Calculated properties

BaAu5 (space group P6/mmm) was studied in r2SCAN meta-GGA, where its near-Fermi-level density of states (DOS, window half-width ≈ 0.2 eV) equals 0.354 states/eV per atom.
The point defect V_Hg (q = 0) in HgZn2STe2 (space group P3m1) (supercell of 24 atoms) was studied in HSE06 hybrid DFT, where its calculated max. energy gap near E_F equals 0.816 eV and its calculated energy separation between the highest filled and lowest empty states equals 0.000 eV.
Within r²SCAN+rVV10, the point defect Al_Zn in Sc4Co3Zn (space group P4/mmm) (site fraction 1/4) (remark: doubtful: it includes the strain energy of another functional's geometry) is found to have a substitution energy E_sub of -0.3 eV.
A film, in (001) orientation, of Tl2ZrBr6 (ca. 12 Å thick, in the ordered crystal's own setting, outermost Br sites occupied by Cl) was studied in GGA-PBEsol, where its ionisation energy equals 6.6 eV.
The (11-20) surface of SrPtZn (space group P-6m2) (8.6 Å film) was studied in HSE06 hybrid DFT, where its calculated electronic band gap equals 0.0 eV.
Within BLYP, the (001) surface plane of TiPd8 (space group I4/mmm) (3.9 Å thick film) (remark: doubtful: it includes the strain energy of another functional's geometry) is found to have an E_surf of 1.1 J/m².
The point defect Mn_Ni in MgNi2 (space group Fd-3m) (site fraction 1/16) was studied in r2SCAN meta-GGA, where its near-Fermi-level density of states (DOS, window half-width ≈ 0.4 eV) equals 0.814 states/eV per atom, its spin polarization near the Fermi level equals -3.05 % and its largest atomic spin magnetic moment equals 3.526 Bohr magnetons.
Within mBEEF, Pd substituting for V in tetragonal LaVO4 (space group I41/amd) (1 in 6) is found to have a total spin moment per cell of 1 Bohr magnetons and a largest atomic spin magnetic moment of 0.394 Bohr magnetons.
The (110) surface of Ti3Ir2Pt (space group P4/mmm) (8.1 Å film) was studied in SevenNet-l3i5 (machine-learned potential), where its E_surf equals 1.5 J/m².
Within TM, the point defect V_Ir (q = 0) in Ca3Ir2Ga (space group R-3c) (supercell of 24 atoms) is found to have a near-Fermi-level density of states (DOS, window half-width ≈ 0.4 eV) of 0.549 states/eV per atom.
Within optB88-vdW, the (100) surface plane of TaNi4Ga (space group C2/m) (8.5 Å thick film) is found to have a near-Fermi-level density of states (DOS, window half-width ≈ 0.2 eV) of 0.666 states/eV per atom.
The point defect Pb_Ta in Ta2Nb2MoP5 (space group P-6m2) (site fraction 1/6) was studied in r2SCAN meta-GGA, where its near-Fermi-level density of states (DOS, window half-width ≈ 0.4 eV) equals 0.336 states/eV per atom.
Within r2SCAN meta-GGA, La3PtSi3 (space group P-1) is found to have an a-axis length of 4.416 Å, a b-axis lattice constant of 6.094 Å and a c lattice constant of 13.59 Å.
The point defect V_Mg (q = 0) (site 3 of 4) in Mg7CuO8 (space group P4/mmm) (supercell of 32 atoms) was studied in GGA-PBEsol (remark: doubtful: a missing or small moment may come from starting with too little spin, or none), where its near-Fermi-level density of states (DOS, window half-width ≈ 0.4 eV) equals 0.231 states/eV per atom.
Na4CuAgCl6 (space group Cmmm) was studied in DFT-LDA, where its electron effective mass m* equals 0.36 m_0.
The (11-20) surface plane of MnCuGa (space group P-6m2) (4.1 Å thick film) was studied in HSE06 hybrid DFT, where its magnetic moment equals 1.4 Bohr magnetons per atom.
The (11-20) surface plane of MgCuAs (space group P3m1) (4.1 Å thick film) was studied in r2SCAN meta-GGA, where its E_surf equals 0.8 J/m².
The point defect He_i (q = 0) in Ca3MgIn12 (space group P4/mmm) (supercell of 32 atoms) was studied in GGA-PBEsol, where its near-Fermi-level density of states (DOS, window half-width ≈ 0.4 eV) equals 0.443 states/eV per atom.
Sr3Au2Al7 (space group R-3m) was studied in GGA-PBEsol, where its formation energy per atom equals -0.4 eV atom⁻¹.
Within r2SCAN meta-GGA, the point defect Cd_Zn in CuZnAs (space group F-43m) (site fraction 1/8) is found to have a near-Fermi-level density of states (DOS, window half-width ≈ 0.4 eV) of 0.222 states/eV per atom.
Cs4Rb4ZnHgBi4 (space group C2/m) was studied in r2SCAN meta-GGA, where its V/N equals 54 Å³/atom.
Within SCAN, the point defect Pt_Nb in D022 niobium trialuminide (site fraction 1/9) is found to have a near-Fermi-level density of states (DOS, window half-width ≈ 0.4 eV) of 0.166 states/eV per atom.
Within SG4, Sc6TeSSe (space group Cm) (remark: doubtful: it includes the strain energy of another functional's geometry) is found to have an excess enthalpy over a mechanical mixture of C2/m Sc6Te2Se and C2/m Sc6S2Se of 9.326 meV/atom.
Within HSE06 hybrid DFT, Zr2Rh2In (space group P4/mbm) (remark: doubtful: it includes the strain energy of another functional's geometry) is found to have a formation energy per atom of -0.9 eV atom⁻¹.